Formula  Symmetry  System  Functional  Remark  Result  experiment
CeCo2Si2  I4/mmm  (001) surface, ending in half a plane of Ce over Si  r2SCAN meta-GGA  -  surface energy 1.71 J/m²  -
beta-O₅V₂  -  (102) facet, terminated by O over V, O, O, O, 2 O, 2 V, 2 O, V and O, from the bulk band edges  r2SCAN+rVV10  -  electron affinity 7.05 eV  O5V2 (Pmmn): electron affinity = 6.46 eV
GeInS₃  P3̄1m, #162  Ge vacancy (VGe)  r2SCAN+rVV10 with HSE06 band edges  further charges may be stable  unpaired electrons (charge +2) 0.00; unpaired electrons (charge +1) 1; unpaired electrons (charge 0) 0.00; unpaired electrons (charge -2) 0.00  -
Y₁.₅La₀.₅BiO₂  I4/mmm, #139  randomly substituted solid solution  r2SCAN meta-GGA  -  volume 21.2 Å³ per atom  -
pseudowollastonite (CaO₃Si)  C2/c, #15  O-site N (NO), frac. coords [0.11, 0.33, 0.12], Wyckoff symbol 8f  r2SCAN with HSE06 band edges  further charges may be stable  transition level above valence band (0/-1) 2.25 eV; transition level below conduction band (0/-1) 4.28 eV  -
GeO₂V  R3̄m, #166  (0001) facet, terminated by a half-occupied layer of Ge over O  r2SCAN meta-GGA  -  outer atoms move out from slab middle (Ge) -0.20 Å  -
La₂O₅Sc₂  Imma, #74  (110) facet, terminated by a half-occupied layer of ScO over LaO  r2SCAN meta-GGA  -  surface energy 1.21 J/m²  -
HfO2  Pca21  Zr migration by the interstitial mechanism, polar orthorhombic, charge +2, unpaired electrons: 2  r2SCAN meta-GGA  The search reached its limit of time before it had tried every likely hop, so a lower path is likelier than usual; r2SCAN's barrier changed by +0.51 eV from the smaller supercell to the larger, so it may not be converged in the cell's size; If the spin changes on the way, to 0 unpaired electrons, the barrier in r2SCAN could be as low as 2.00 eV; If the spin changes on the way, to 0 unpaired electrons, the barrier in HSE06 could be as low as 2.05 eV  migration barrier (within the (0 1 0) plane) 2.70 eV  -